At the RPBE on rescaled rev-vdW-DF2 geometries level, nitrogen interstitial in the subsurface region of Al(111) (N areal density 2.0 nm⁻², energetically preferred site in the top 2.15 Å of the solid) (remark: the same calculation in rev-vdW-DF2 missed its lab check on pure metals) shows an E_abs = E(host + N) − E(host) − [E(NH3, gas) − 3/2 E(H2, gas)] of 0.30 eV and an energy relative to adsorbed N of 0.20 eV.
According to RPBE, pseudomorphic Ti on clean cubic TaN(100) (remark: the same calculation in r2SCAN+rVV10 missed its lab check on wetting; includes a change of the substrate itself; a soft, vacancy-free slab, unlike the real crystal; the slab's layers can slide, which moves energies by 0.2 eV) has a layer 3 addition energy per atom, relative to the equilibrium bulk metal of 0.15 eV.
According to ωB97M-V//ωB97X-D3(BJ), F atom elimination from C2F5I upon gas-phase electron capture to leave the CF3CFI⁻ anion (parent molecule: pentafluoroiodoethane) (remark: not checked against measurements) has a thermochemical threshold Eth(0 K) of 2.63 eV.
According to B2GP-PLYP-D3(BJ)//ωB97X-D3(BJ), the gas-phase dissociative ionization e⁻ + B(NMe2)2 → B(NMe2) + NMe2⁺ + 2 e⁻ (remark: not checked against measurements; a ground state's spin is unsure; the ion is taken intact, though it has a lower isomer) has a thermochemical threshold Eth(0 K) of 12.14 eV.